Compound, Space group, Functional, Result
monoclinic Ba4ZrV3O12, "C2, monoclinic", r²SCAN+U, Neel temperature 44 K; mean field temperature 83 K; Curie Weiss temperature -48 K; magnon bandwidth 60 meV; fastest magnon speed 17 km/s; slowest magnon speed 8.6 km/s
monoclinic Sr3LaCo4O12, "Pm, monoclinic", r²SCAN+U, Neel temperature 4.9 K; mean field temperature 22 K; Curie Weiss temperature 3.9 K